{"formula": "Ti₄AlC₃", "sg": "P6₃/mmc", "xc": "r2SCAN", "elastic constant C11 [GPa]": 410, "elastic constant C12 [GPa]": 87.2, "elastic constant C13 [GPa]": 79.2, "elastic constant C33 [GPa]": 343, "elastic constant C44 [GPa]": 141}
{"formula": "C₁₂H₁₁NO₂S", "sg": "P1̄", "xc": "r2SCAN+rVV10", "elastic constant C11 [GPa]": 15.7, "elastic constant C12 [GPa]": 4.6, "elastic constant C13 [GPa]": 9.6, "elastic constant C22 [GPa]": 25.3, "elastic constant C23 [GPa]": 8.5, "elastic constant C33 [GPa]": 24.0}
{"formula": "Mn(N₂H₅)₂(SO₄)₂", "sg": "P1̄", "xc": "r2SCAN+U+rVV10", "elastic constant C44 [GPa]": 10.9, "elastic constant C55 [GPa]": 17.2, "elastic constant C66 [GPa]": 32.8, "elastic constant C14 [GPa]": -1.5, "elastic constant C15 [GPa]": 1.3, "elastic constant C16 [GPa]": -8.7}
{"formula": "Nd₂CoPtO₆", "sg": "P2₁/c", "xc": "r2SCAN+U", "elastic constant C46 [GPa]": -6.3}